LAK predicts that GeSe2 [No. 122] has a conduction-band effective mass of 0.71 m0.
rMS-RPBEl predicts that Sr2TeSe2 [No. 139] (under 3 GPa pressure) has a conduction-band effective mass of 0.32 m0.
HSE06 gives K3Rb3H4F2 [No. 5] a conduction-band effective mass of 0.62 m0.
PBEsol gives LaYTa2O8 [No. 82] a conduction-band effective mass of 2.50 m0.
HSE06 predicts that Sc3Ga2Al2N7 [No. 160] (under uniaxial strain of +1.2% in the [11-20] direction) (remark: doubtful) has a conduction-band effective mass of 0.44 m0.
r²SCAN predicts that SrTiF6 [R-3m] has a conduction-band effective mass of 4.98 m0.
GAM predicts that Ba6SbP5 [No. 157] has a conduction-band effective mass of 0.40 m0.
rVV10 gives C14H8S2 [P21/c] a conduction-band effective mass of 2.11 m0.
r2SCAN+D3(BJ) gives C2N2Te [No. 64] a conduction-band effective mass of 1.32 m0.
PBEsol predicts that NaCaHfNbO6 [No. 216] (at the lattice parameters of NaSrHfNbO6) has a conduction-band effective mass of 0.49 m0.
PBEsol+U gives V2MoO8 [No. 35] (under uniaxial strain of +0.75% in the [100] direction) a conduction-band effective mass of 0.91 m0.
r²SCAN gives RbKP6 [No. 125] (remark: doubtful) a conduction-band effective mass of 0.65 m0.
r2SCAN+D3(BJ) gives C6H6 [Pbca] (+0.75% biaxial strain in the (010) plane) a conduction-band effective mass of 1.72 m0.
r²SCAN predicts that ScIn3AlN5 [No. 44] has a conduction-band effective mass of 0.16 m0.
HSE06 predicts that CdPb4Se5 [No. 139] (-1% (110) biaxial strain) has a conduction-band effective mass of 0.20 m0.
rev-vdW-DF2 predicts that HCl [No. 62] (under 6 GPa pressure) has a conduction-band effective mass of 0.56 m0.